Calculated properties

Calculations on CsIO3 (Pmn21, no. 31) with DFT (r2SCAN) yield an ε∞ (r2SCAN) of 3.19. Calculations on TaMoN (P4/nmm) with r2SCAN, with independent particles yield an optical constant k of the film at 365 nm of 2.50 and an index of refraction of the film at 365 nm of 3.79.